Computed values

| Formula | Symmetry | Functional | Average volume per atom [Å^3/atom] |
|---|---|---|---|
| monoclinic AlGa2In3P6 | Cm | PET-MAD-S 1.6 (machine-learned potential) | 22.9 |
| monoclinic Ga3Sc2Y3N8 | Cm | PET-OMat-S (machine-learned potential) | 13.0 |